{"compound": "CoAsTe", "space_group": "No. 31", "method": "PBEsol+DMFT", "maximum dynamically screened moment of a d shell in the paramagnetic state [μ_B]": 0.058, "largest instantaneous d-shell magnetic moment [μ_B]": 1.332, "quasi-particle mass in units of the bare band mass": 1.205}
{"compound": "Sb3Ga2As5", "space_group": "R3m", "method": "DFT-LDA", "electronic DOS in a window of about ±0.2 eV centered on the Fermi energy [states/eV per atom]": 0.235}
{"compound": "rhombohedral graphite (carbon)", "space_group": "No. 166", "system": "-1.6% (0001) biaxial strain", "method": "GFN1-xTB (tight binding)", "energy relative to the unstrained structure [meV atom⁻¹]": 21.55, "average of the two in-plane principal stresses (tension taken as positive) [GPa]": -26.14}
{"compound": "CaSr3S4", "space_group": "P4/mmm", "system": "+3% biaxial strain in the (100) plane", "method": "r2SCAN meta-GGA", "εs": 13.0}
{"compound": "Cs3Rb2CuSb2", "space_group": "No. 166", "method": "r2SCAN meta-GGA", "lowest ω_opt(Γ) (< 0 if imaginary) [cm-1]": 32.42, "⟨ε∞⟩": 6.066, "isotropically averaged refractive index n(λ → ∞)": 2.463}
{"compound": "ordered Hf0.5Zr0.5O2", "space_group": "No. 119", "method": "DD-r2SCANH", "theoretical electronic band gap [eV]": 6.69}
{"compound": "lithium aluminum disulfide", "space_group": "No. 122", "method": "PBEsol+SOC", "electron effective mass m* [m_0]": 0.43}
{"compound": "orthorhombic caesium lead bromide", "space_group": "No. 62", "system": "uniaxial strain ∥ [010]: +1.6%", "method": "GGA-PBEsol", "remark": "without LO-TO splitting", "top zone-centre optical mode [cm-1]": 145}
{"compound": "HgGaBr4", "space_group": "No. 2", "method": "HSE06+D3(BJ)", "theoretical electronic band gap [eV]": 3.42}
{"compound": "BaS2O6", "space_group": "No. 146", "system": "lattice fixed to that of CaS2O6", "method": "rVV10", "lowest ω_opt(Γ) (< 0 if imaginary) [cm-1]": 37.70}
{"compound": "AgCNS", "space_group": "No. 58", "system": "+1.5% (001) biaxial strain", "method": "GGA-PBEsol", "lowest ω_opt(Γ) (< 0 if imaginary) [cm-1]": 18.63}
{"compound": "In2Al3As4Sb", "space_group": "No. 160", "method": "LAK", "reciprocal of the direction-averaged inverse hole effective mass [m_0]": 0.240}
{"compound": "Ag2Pd2AuSn", "space_group": "No. 1", "method": "MS-B86bl", "formation enthalpy [eV atom⁻¹]": -0.24}
{"compound": "RhCo2Al3", "space_group": "No. 123", "method": "PET-OMat-S (machine-learned potential)", "V/N [Å³ per atom]": 12.3}
{"compound": "Ge2BiSbS5", "space_group": "Cm", "method": "GGA-PBEsol", "remark": "doubtful: the gap is so narrow that the bands may be inverted", "electron effective mass m* [m_0]": 0.16}
{"compound": "NaInS2", "space_group": "P3m1", "method": "SOGGA", "formation enthalpy [eV atom⁻¹]": -0.81}
{"compound": "RbIrS2", "space_group": "No. 166", "method": "GGA-PBEsol", "bulk modulus B0 [GPa]": 78}
{"compound": "CaO3", "space_group": "Aea2", "method": "GGA-PBEsol", "bulk modulus B0 [GPa]": 78}
{"compound": "Sn2CSi", "space_group": "No. 187", "method": "DFT-LDA", "formation enthalpy [eV atom⁻¹]": 0.73}
{"compound": "KMgAgTe2", "space_group": "No. 119", "method": "r2SCAN meta-GGA", "lowest ω_opt(Γ) (< 0 if imaginary) [cm-1]": 45.85, "average κL at 300 K [W m⁻¹ K⁻¹]": 0.642, "κL (⊥ c, 300 K) [W m⁻¹ K⁻¹]": 0.736, "c-axis κ_lat at 300 K [W m⁻¹ K⁻¹]": 0.452, "lattice thermal conductivity (κxx + κyy + κzz)/3 at 300 K with one isotope per element [W m⁻¹ K⁻¹]": 0.649}
{"compound": "LaSeO3Cl", "space_group": "No. 11", "method": "SevenNet-l3i5+D3(BJ) (machine-learned potential)", "lowest ω_opt(Γ) (< 0 if imaginary) [cm-1]": 34.34}
{"compound": "Mg3ZnSeTe3", "space_group": "No. 6", "method": "MACE-MPA-0 (machine-learned potential)", "V/N [Å³ per atom]": 31.5}
{"compound": "Ta2NbW5", "space_group": "No. 25", "method": "r2SCAN+SOC", "electronic DOS in a window of about ±0.2 eV centered on the Fermi energy [states/eV per atom]": 0.777}
{"compound": "CsScO2", "space_group": "No. 194", "system": "lattice fixed to that of CsLuO2", "method": "HSE06 hybrid DFT", "theoretical electronic band gap [eV]": 3.75}